First-principles data

When CH3N(a) → CH2N(a) + H(a) on the Mo(321) facet is calculated with harmonic transition-state theory on rev-vdW-DF2 (remark: this method missed its lab check on barriers), the log10(kf/s⁻¹) at 200 °C is 8.6, the log10(kf/s⁻¹) at 300 °C is 9.2, the log10(kf/s⁻¹) at 400 °C is 9.7 and the log10 kb (s⁻¹ per site, unit coverages) at 300 °C is 3.8.

When the Langmuir–Hinshelwood step cyclo[C(C(CH2)2)CH(O)CHC(CH2)CHCH](a) + O(a) → cyclo[C(C(CH2)2)CH(O)CHC(CH)CHCH](a) + OH(a) over Ru(0001) is calculated with harmonic transition-state theory on r2SCAN+rVV10//rev-vdW-DF2 (remark: the same calculation in rev-vdW-DF2 missed its lab check on barriers), the log10 of the forward rate constant in s⁻¹ at 200 °C, per site at unit coverages is -8.1, the log10 of the forward rate constant in s⁻¹ at 300 °C, per site at unit coverages is -4.4, the log10 of the forward rate constant in s⁻¹ at 400 °C, per site at unit coverages is -1.7 and the log10 kb (s⁻¹ per site, unit coverages) at 300 °C is 4.7.

When the reaction Al(CH3)3* → Al(CH3)2* + CH3* on Rh(111) precovered with 6.0 Cl per nm² (1.01 nm² cell) is calculated with harmonic transition-state theory on rev-vdW-DF2 (remark: this method missed its lab check on clean surfaces' barriers; the layer rearranges into a higher form than its reference, and a lower one may exist; may be too fast, as any rise to the separated fragments isn't counted), the log10(kf/s⁻¹) at 200 °C is 12.1, the log10(kf/s⁻¹) at 300 °C is 12.2, the log10(kf/s⁻¹) at 400 °C is 12.3 and the common logarithm of the reaction probability per surface collision from the gas phase at 300 °C, layer blocking not included is 0.0.

When the decomposition of adsorbed SiH3Cl to adsorbed SiH3 and adsorbed Cl on silicon-terminated CoSi2(111) with 16.1 preadsorbed silicon atoms per square nanometer (lateral cell area: 1.12 nm²) is calculated with harmonic transition-state theory on RPBE//rev-vdW-DF2 (remark: the reactant is unbound in this method, so this means little), the log10(kf/s⁻¹) at 200 °C is 1.5, the log10(kf/s⁻¹) at 300 °C is 3.3 and the log10(kf/s⁻¹) at 400 °C is 4.6.